A Si atom (bonded to 3 H and Si; 2.5 Å above the adsorbate-free surface's top heavy atom) of intact adsorbed Si2H6 on adsorbate-free β-Si3N4(0001) (adsorption density 0.67 nm⁻²) was studied in HSE06 ΔSCF on r2SCAN+rVV10 geometries (remark: its lab check passed, but had no case like this; the surface is metastable, as it has a lower form; at best metastable, as a reacted form is lower), where its Si 2p3/2 BE (vs. E_vac of the adsorbate-free surface, one-point calibration to experiment) equals 106.10 eV and its EB(Si 2p3/2) − EB(substrate Si 2p3/2) equals -0.71 eV.

Within HSE06 ΔSCF on r2SCAN+rVV10 geometries, a surface Si atom (bonded to 3 Si, and to O of the adsorbate; level with the adsorbate-free surface's top heavy atom) beside reacted CF3COOH (turned into C2H2F3O2 (with H from the slab, on Si)) on hydrogen-terminated silicon (111) with one hydrogen atom on each outermost silicon atom (adsorption density 0.87 nm⁻²) (remark: other products may be lower) is found to have a Si 2p3/2 BE (vs. E_vac of the adsorbate-free surface, one-point calibration to experiment) of 104.95 eV and an EB(Si 2p3/2) − EB(substrate Si 2p3/2) of 0.89 eV.

A Si atom (in C3H9Si; bonded to 3 C, and to Si and Ti of the surface) of reacted SiMe3(OMe) (split into C3H9Si (on Si and Ti) and CH3O (on Ti)) on bare TiSi2 (001) substrate (C54 phase) (adsorption density 0.64 nm⁻²) was studied in RPBE ΔSCF on r2SCAN+rVV10 geometries (remark: its lab check passed, but had no case like this; the thin slab distorts; the surface is metastable, as it has a lower form; other products may be lower), where its Si 2p3/2 core-level binding energy relative to EF (calibrated against one experimental peak) equals 100.10 eV and its EB(Si 2p3/2) − EB(substrate Si 2p3/2) equals 1.02 eV.

A surface Si atom (bonded to 3 C, and to C and Zn of the adsorbate; level with the adsorbate-free surface's top heavy atom) beside reacted ZnEt2 (split into C2H5Zn (on C and Si) and C2H5 (on Si)) on non-passivated (11-20) surface of 4H-SiC (adsorption density 0.93 nm⁻²) was studied in PBEsol ΔSCF on r2SCAN+rVV10 geometries (remark: its lab check passed, but had no case like this; other products may be lower), where its Si 2p3/2 BE (vs. E_vac of the adsorbate-free surface, one-point calibration to experiment) equals 105.34 eV and its EB(Si 2p3/2) − EB(substrate Si 2p3/2) equals -0.23 eV.

Within PBEsol ΔSCF on r2SCAN+rVV10 geometries, a surface Si atom (bonded to 3 Ge, and to O of the adsorbate; 1.6 Å below the adsorbate-free surface's top heavy atom) beside reacted N2O (split into N2 (with no bond to the surface) and O (on Si)) on bare Si0.5Ge0.5(100), with buckled dimers (p(2×2)) (coverage 0.82 per nm²) (remark: one random arrangement of the alloy; other products may be lower) is found to have a Si 2p3/2 BE (vs. E_vac of the adsorbate-free surface, one-point calibration to experiment) of 104.95 eV and an EB(Si 2p3/2) − EB(substrate Si 2p3/2) of 0.66 eV.

Within r2SCAN ΔSCF on r2SCAN+rVV10 geometries, a Si atom (bonded to 2 F, and to O of the surface) of intact adsorbed SiF2 on TMS-functionalized α-cristobalite SiO2(101) with 2.4 O-TMS and 2.4 OH per nm² (adsorption density 0.61 nm⁻²) (remark: its lab check passed, but had no case like this; one of several forms of this termination; at best metastable, as a reacted form is lower) is found to have a Si 2p3/2 BE (vs. E_vac of the adsorbate-free surface, one-point calibration to experiment) of 107.48 eV, an EB(Si 2p3/2) − EB(substrate Si 2p3/2) of -0.37 eV, an initial-state Si 2p3/2 chemical shift referenced to the substrate signal of -0.64 eV and a ΔBE_final(Si 2p3/2) vs. substrate peak of 0.27 eV.

Within HSE06 ΔSCF on r2SCAN+rVV10 geometries, a Si atom (bonded to 3 H and Si, and to O of the surface) of intact adsorbed Si2H6 on bare monoclinic HfO2(-111) (coverage 0.76 per nm²) (remark: its lab check passed, but had no case like this; at best metastable, as a reacted form is lower) is found to have a Si 2p3/2 BE (vs. E_vac of the adsorbate-free surface, one-point calibration to experiment) of 105.91 eV.

A Si atom (bonded to 3 H and N) of intact adsorbed SiH3(NiPr2) on bare GaN(10-10) (coverage 1.01 per nm²) was studied in PBEsol ΔSCF on r2SCAN+rVV10 geometries (remark: its lab check passed, but had no case like this; at best metastable, as a reacted form is lower), where its Si 2p3/2 BE (vs. E_vac of the adsorbate-free surface, one-point calibration to experiment) equals 106.53 eV.

A surface Si atom (bonded to 3 Co and 3 Si, and to W of the adsorbate; level with the adsorbate-free surface's top heavy atom) beside reacted WCl6 (split into Cl5W (on Co and Si) and Cl (on Si)) on CoSi2(111) without adsorbates, its outer trilayer consisting of one Co plane between two Si planes (adsorption density 0.91 nm⁻²) was studied in r2SCAN ΔSCF on r2SCAN+rVV10 geometries (remark: its lab check passed, but had no case like this; other products may be lower), where its Si 2p3/2 core-level binding energy relative to EF (calibrated against one experimental peak) equals 98.71 eV, its EB(Si 2p3/2) − EB(substrate Si 2p3/2) equals -0.68 eV, its initial-state Si 2p3/2 chemical shift referenced to the substrate signal equals -0.34 eV and its ΔBE_final(Si 2p3/2) vs. substrate peak equals -0.34 eV.

A Si atom (bonded to 3 C and Cl) of intact adsorbed SiMe3Cl on bare (100)-oriented copper surface (adsorption density 0.99 nm⁻²) was studied in PBEsol ΔSCF on r2SCAN+rVV10 geometries (remark: its lab check passed, but had no case like this; the hole is probably overscreened in this small cell), where its Si 2p3/2 core-level binding energy relative to EF (calibrated against one experimental peak) equals 101.45 eV.

A Si atom (in SiH3; bonded to 3 H, and to O of the surface) of the adsorbed product of the step O-H* + SiH3(NiPr2) → O-SiH3* + HNiPr2 on a-Al2O3 functionalized with OH at 7.2 groups/nm² (adsorption density 0.90 nm⁻²) was studied in HSE06 ΔSCF on r2SCAN+rVV10 geometries (remark: its lab check passed, but had no case like this; one small patch, and a learned potential made the glass; the surface is metastable, as it has a lower form; the product may have lower forms), where its Si 2p3/2 BE (vs. E_vac of the adsorbate-free surface, one-point calibration to experiment) equals 106.10 eV.

Within HSE06 ΔSCF on r2SCAN+rVV10 geometries, a Si atom (in Cl4Si2; bonded to 2 Cl and Si, and to O of the surface; one of 2 alike) of reacted Si2Cl6 (split into Cl4Si2 (on La and O) and 2 × Cl (on La)) on bare hexagonal La2O3(0001) (coverage 0.83 per nm²) (remark: its lab check passed, but had no case like this; other products may be lower; a little less sure, as it converged slowly) is found to have a Si 2p3/2 BE (vs. E_vac of the adsorbate-free surface, one-point calibration to experiment) of 106.85 eV.

Within PBEsol ΔSCF on r2SCAN+rVV10 geometries, a Si atom (in C2H6NSi; bonded to N, and to 3 Mo of the surface) of reacted SiH3(NMe2) (split into C2H6NSi (on Mo) and 3 × H (on Mo)) on bare (110)-oriented molybdenum surface (adsorption density 0.89 nm⁻²) (remark: its lab check passed, but had no case like this; other products may be lower) is found to have a Si 2p3/2 core-level binding energy relative to EF (calibrated against one experimental peak) of 99.27 eV.